DFT results

At the DFT (r2SCAN) level, alpha-HfMo₂O₈ shows a density of 4.68 g/cm³, an energy above competing phases of -6 meV/atom and a cohesive energy of 6.21 eV/atom.
At the DFT (r2SCAN) level, the (001) surface of Nb2Ag2Hg7Pb5S4 in Pm (another cut) shows a surface energy of 0.27 J/m².
According to r2SCAN+rVV10, Pd₅BiS₂ in I4/mmm has a volume of 17.8 Å³ per atom.
At the DFT (r2SCAN) level, KPt₄Si₄ in I422 shows a formation energy of -0.55 eV per atom.
At the hybrid DFT (HSE06) level, Tl2AgAlF6 in Fm-3m shows a magnetic moment of 0.00 μB per atom.
At the DFT (r2SCAN) level, Ca₃Sc₂Ti₃O₁₂ in Ia3̄d shows a shear modulus of 62 GPa and a Young's modulus of 158 GPa.
According to r2SCAN+rVV10, K₃NaSn₂Se in Fd3̄m has a shear modulus of 7 GPa and a Young's modulus of 17 GPa.
According to r2SCAN+rVV10, CsMgBi in P4/nmm has a formation energy of -0.64 eV per atom.
According to DFT (r2SCAN), a (010) slab of Mn₄ScN₅ in Immm has a work function of 3.37 eV.
According to hybrid DFT (HSE06), Mg₃(PO₄)₂ in Cmce has a theoretical band gap of 7.02 eV.
According to hybrid DFT (HSE06), Ga₄Sb₃Se₄ in P312 has a theoretical least direct gap of 1.01 eV and a theoretical band gap with spin-orbit coupling of 0.87 eV.
At the DFT (r2SCAN) level, Rb₄W₄O₁₃ in Cmcm shows a volume of 13.2 Å³ per atom.
At the hybrid DFT (HSE06) level, cubic BaSnO₃ shows a theoretical band gap of 2.64 eV. Experiment gives it a band gap of 3.1 eV (perovskite).
According to DFT (r2SCAN), a (110) slab of HfMo₇ in C2/m has a surface energy of 2.85 J/m².
According to r2SCANh, luzonite Cu₃AsS₄ has a magnetic moment of 0.00 μB per atom.
At the derived from HSE06, and from the study of self-trapping (r2SCAN+rVV10, with the carrier's self-interaction removed), with any spin-orbit correction level, Na₂₁Sr₂O(CN₂)₁₁(NH₂) in P1 shows a theoretical band gap, with any spin-orbit shift, less the depth of the self-trapped hole's level of 2.06 eV.
According to DFT (r2SCAN), a (131) slab of Ta₅NbC₆ in C2/m has a surface energy of 1.69 J/m².
According to r2SCANh, AgIn₈GaAl₆O₂₄ in P3m1 has a volume of 11.1 Å³ per atom.
At the r2SCAN+rVV10 level, Ba₅W₄O₁₅ in P3̄m1 (remark: the magnetic order is undecided) shows a magnetic moment of 0.01 μB per atom.
According to hybrid DFT (HSE06), As₂Te₂S in R3̄m has a band gap of a free layer in HSE06 of 1.39 eV.
According to DFT (r2SCAN), the (10-14) surface of BaThS2 in R-3m has a surface energy of 0.59 J/m².
At the r2SCANh level, Mg₁₆ReSb₇N₂₄ in Pm (NSP calculation) shows a density of 4.54 g/cm³.
At the r2SCAN+rVV10 level, Pt₃Rh₆Se₁₆ in P2/m shows a bulk modulus of 72 GPa.
According to r2SCAN+U+rVV10, CuTcO₄ in P6₃mc has a bulk modulus of 72 GPa.
According to HSEsol, Na₂GaIO₆ in P2₁/c has a magnetic moment of 0.00 μB per atom.
According to DFT (r2SCAN), a (111̄) slab of Co₂Ge₃ in C2/c has a work function of 4.40 eV.
According to DFT (r2SCAN), CaWO4 in I41/a has a mean surface energy of the equilibrium shape of 0.67 J/m², a share of the equilibrium shape on its main form of face of 37 %, a flatness of the equilibrium shape of 1.17, an elongation of the equilibrium shape of 1, a sphericity of the equilibrium shape of 0.94 and a formation energy of a 5 nm particle of -2.806 eV per atom.
According to r2SCAN+rVV10, the (010) surface of SrNb2Se4 in Cmm2 (remark: may be polar) has a surface energy of 1.12 J/m².
At the DFT (r2SCAN) level, TlHf₉TaO₂₁ in P1̄ shows a volume of 12.2 Å³ per atom.
At the DFT (r2SCAN) level, BaZn(PO₄)F in P2₁/c shows a shear modulus of 28 GPa and a Young's modulus of 71 GPa.
At the DFT (r2SCAN) level, Fe5Sn7 in I4mm shows a formation energy of 0.16 eV per atom.
According to DFT (r2SCAN), Sr₃LaAl₂Ta₂O₁₂ in P4̄m2 has a density of 7.06 g/cm³, an energy above competing phases of 63 meV/atom, a cohesive energy of 6.65 eV/atom and a states at Fermi level of 0.24 per eV per atom.